Calculated properties

At the r2SCAN+rVV10 level, Hf2ZrS5Te [P1] (remark: doubtful: it includes the strain energy of another functional's geometry) shows a mixing energy relative to Hf₃S₅Te and Zr₃S₅Te in the R3 structure of 0.369 meV atom⁻¹.